First-principles data

Crystal & Space group & System & Theory & Remark & Result \\
\hline
HfNb6Mo2 & - & (001) film, about 9 Å thick (on the ordered crystal's own axes), with Ti for the outermost Nb & HSEsol+SOC & - & average DOS within approximately ±0.2 eV of the Fermi level 0.737 states/eV per atom \\
NbCuSn(010) surface & Pnma, #62 & film thickness 7.8 Å & HSEsol+SOC & - & average DOS within approximately ±0.2 eV of the Fermi level 0.373 states/eV per atom \\
TaSi$_{2}$C$_{3}$(11$\bar{2}$0) surface & P3m1, #156 & film thickness 4.2 Å & DFT-PBEsol & doubtful & average DOS within approximately ±0.2 eV of the Fermi level 0.450 states/eV per atom \\
InPd4Sb3 & Imm2 & - & DFT-PBEsol & - & average DOS within approximately ±0.2 eV of the Fermi level 0.472 states/eV per atom; Hill shear modulus 31.06 GPa; E$_{VRH}$ 85.91 GPa; Poisson's ratio (Hill) 0.383; v$_{L}$ (polycrystal) 4.163 km/s; isotropic aggregate V$_{S}$ 1.814 km/s \\
YInBi2 & P4/mmm & (110) surface, 11.8 Å film & DFT (LDA) & - & average DOS within approximately ±0.2 eV of the Fermi level 0.584 states/eV per atom \\
YNiAu(001) surface & P2$_{1}$/c, #14 & film thickness 6.8 Å & DFT (LDA) & - & average DOS within approximately ±0.2 eV of the Fermi level 0.665 states/eV per atom \\
body-centered cubic V(111) surface & - & film thickness 16.2 Å & DFT-HSE06 & - & average DOS within approximately ±0.2 eV of the Fermi level 1.066 states/eV per atom \\
VO$_{2}$(R) & - & (110) facet, film thickness 12.8 Å & DFT-r2SCAN & - & average DOS within approximately ±0.2 eV of the Fermi level 0.293 states/eV per atom; degree of spin polarisation around E$_{F}$ 100 %; maximum local spin moment 1.084 μB \\
WPd$_{5}$Cu$_{4}$(110) surface & P4/mmm, #123 & film thickness 5.9 Å & HISS & doubtful & average DOS within approximately ±0.2 eV of the Fermi level 0.246 states/eV per atom \\
Ca$_{2}$BiS(11$\bar{2}$0) surface & R$\bar{3}$m, #166 & film thickness 8.0 Å & optPBE-vdW & doubtful & average DOS within approximately ±0.2 eV of the Fermi level 0.351 states/eV per atom \\
Ni$_{2}$Cu$_{7}$(10$\bar{1}$0) surface & P$\bar{3}$1m, #162 & film thickness 15.0 Å & DFT (LDA) & - & average DOS within approximately ±0.2 eV of the Fermi level 0.560 states/eV per atom \\
LaScIn(001) surface & P4/nmm, #129 & film thickness 7.8 Å & DFT-HSE06 & doubtful & average DOS within approximately ±0.2 eV of the Fermi level 1.055 states/eV per atom \\
Ti$_{4}$Fe & I4/m, #87 & - & DFT (LDA) & - & average DOS within approximately ±0.2 eV of the Fermi level 1.344 states/eV per atom \\
corundum-type V2O3 & R-3c & (10-11) surface, 6.0 Å film & DFT-PBEsol & - & average DOS within approximately ±0.2 eV of the Fermi level 0.607 states/eV per atom; degree of spin polarisation around E$_{F}$ 64.49 %; maximum local spin moment 1.638 μB \\
Ag$_{3}$CuIn(100) surface & Pnma, #62 & film thickness 13.9 Å & DFT-PBEsol & doubtful & average DOS within approximately ±0.2 eV of the Fermi level 0.329 states/eV per atom \\
TaNbSn(100) surface & I4mm, #107 & film thickness 5.3 Å & DFT-r2SCAN & - & average DOS within approximately ±0.2 eV of the Fermi level 0.868 states/eV per atom \\
Co3B & Pnma & (100) surface, 10.2 Å film & DFT-r2SCAN & - & average DOS within approximately ±0.2 eV of the Fermi level 0.758 states/eV per atom; degree of spin polarisation around E$_{F}$ -47.57 %; maximum local spin moment 1.917 μB \\
Pt3Cu7 & C2/m & (010) surface, 7.5 Å film & DFT-HSE06 & - & average DOS within approximately ±0.2 eV of the Fermi level 0.226 states/eV per atom \\
HfPdZn$_{2}$ & F$\bar{4}$3m, #216 & - & r2SCAN+rVV10 & - & average DOS within approximately ±0.2 eV of the Fermi level 0.376 states/eV per atom; Fermi velocity averaged over the Fermi surface 5.161 10⁵ m/s \\
NbPt$_{2}$Pd$_{6}$ & C2/m, #12 & - & SCAN+rVV10 & - & average DOS within approximately ±0.2 eV of the Fermi level 0.839 states/eV per atom \\
Ca2Pt2In & C2/c & (100) surface, 19.3 Å film & r2SCAN+SOC & - & average DOS within approximately ±0.2 eV of the Fermi level 0.419 states/eV per atom \\
Pd$_{2}$Bi(10$\bar{1}$0) surface & P$\bar{6}$2m, #189 & film thickness 20.0 Å & r2SCAN+SOC & - & average DOS within approximately ±0.2 eV of the Fermi level 0.473 states/eV per atom \\
MoRu$_{6}$Al$_{5}$(001) surface & Immm, #71 & film thickness 12.7 Å & DFT (LDA) & - & average DOS within approximately ±0.2 eV of the Fermi level 0.655 states/eV per atom \\
Hf2IrPd & - & (001) film, about 9 Å thick (on the ordered crystal's own axes), with Ni for the outermost Ir & DFT-HSE06 & - & average DOS within approximately ±0.2 eV of the Fermi level 0.613 states/eV per atom \\
SrPd$_{5}$Bi$_{2}$ & - & (001) slab, slab thickness of about 12 Å, surface indexed in the ordered cell & vdW-DF-cx & - & average DOS within approximately ±0.2 eV of the Fermi level 0.662 states/eV per atom \\
TaW$_{4}$Mo$_{5}$(110) surface & P4/mmm, #123 & film thickness 8.9 Å & DFT-r2SCAN & doubtful & average DOS within approximately ±0.2 eV of the Fermi level 0.667 states/eV per atom \\
LaIn & - & (110) slab, thickness of about 14 Å, with substitution of the outermost In by Ga & DFT-r2SCAN & - & average DOS within approximately ±0.2 eV of the Fermi level 0.698 states/eV per atom \\
Pd$_{6}$SnTe$_{2}$(10$\bar{1}$0) surface & P$\bar{6}$2m, #189 & film thickness 6.4 Å & DFT-HSE06 & - & average DOS within approximately ±0.2 eV of the Fermi level 0.356 states/eV per atom \\
La$_{2}$Sc$_{2}$Sb$_{2}$P(100) surface & I4/mmm, #139 & film thickness 4.8 Å & DFT-HSE06 & - & average DOS within approximately ±0.2 eV of the Fermi level 0.896 states/eV per atom \\
Mg$_{2}$HfZn$_{3}$ & - & (101) slab, film thickness ~12 Å, {310}-oriented with respect to the parent cubic axes, In in place of the outermost Mg & HSE12+SOC & - & average DOS within approximately ±0.2 eV of the Fermi level 0.426 states/eV per atom \\
Ti$_{6}$InSb$_{2}$ & P$\bar{6}$2m, #189 & - & DFT-PBEsol & - & average DOS within approximately ±0.2 eV of the Fermi level 0.576 states/eV per atom \\
Sr2PdZn & R3m & (11-20) surface, 4.4 Å film & DFT-r2SCAN & - & average DOS within approximately ±0.2 eV of the Fermi level 0.385 states/eV per atom \\